r²SCAN run on C14 SrMg2 in P63/mmc finished: ρλ along the worst axis = 22.0 ×10⁻¹⁶ Ω m²
r²SCAN run on orthorhombic Fe3Ni4Pt4 in Immm finished: ρλ along the worst axis = 19.4 ×10⁻¹⁶ Ω m², degree of transport spin polarisation = 55 %